Crystal & Symmetry & Functional & Remark & Formation energy per atom [eV atom⁻¹] & experiment \\
\hline
orthorhombic MgYAl$_{4}$ & Immm & hybrid DFT (HSE06) & doubtful: it includes the strain energy of another functional's geometry & -0.30 & - \\
trigonal Fr$_{2}$MgZnI$_{6}$ & P$\bar{3}$m1 & DFT (r2SCAN) & - & -1.40 & - \\
rhombohedral ordered AlAs$_{0.4}$Sb$_{0.6}$ & R3m & LAK & doubtful: it includes the strain energy of another functional's geometry & -0.33 & - \\
monoclinic PtNiAl$_{2}$ & Cm & MACE-MPA-0 (machine-learned potential) & - & -0.76 & - \\
YCu2Ag2Zn2 & Imm2 & DFT (r2SCAN) & - & -0.18 & - \\
Al3 Ga1 In1 P5 & Imm2 & rVV10 & doubtful: it includes the strain energy of another functional's geometry & -0.51 & - \\
Ni2Ge & P63/mmc & WC & - & -0.31 & Ni2Ge (Pnma): formation enthalpy -110.1 kJ/mol \\
cubic CaHg$_{3}$F$_{8}$ & Pm$\bar{3}$m & DFT-LDA & doubtful: it includes the strain energy of another functional's geometry & -2.21 & - \\
hexagonal LaN & P6$_{3}$/mmc & DFT (r2SCAN) & - & -1.55 & LaN (Fm-3m): formation enthalpy -301.7 kJ/mol (298 K) \\
orthorhombic TiLiB & Cmcm & BEEF-vdW & doubtful: it relaxed to a cell whose proportions differ from the given one's by over 8% & -0.35 & - \\
tetragonal ordered Sn$_{0.1}$Ge$_{0.9}$ & I$\bar{4}$m2 & vdW-DF-cx & - & 0.02 & - \\
orthorhombic LaInOSe$_{2}$ & Aem2 & SevenNet-0+D3(BJ) (machine-learned potential) & - & -1.88 & - \\
β-Nb$_{2}$C & - & DFT-LDA & - & -0.57 & Nb2C (Co2N type): formation enthalpy -44.5 kcal/mol (298 K) \\
tetragonal LiYS$_{2}$ & I4$_{1}$/amd & WC & - & -2.02 & - \\
IrB2 & Pmmn & hybrid DFT (HSE06) & - & -0.16 & - \\
tetragonal CoAuSn$_{4}$ & P4/mmm & DFT-LDA & - & -0.15 & - \\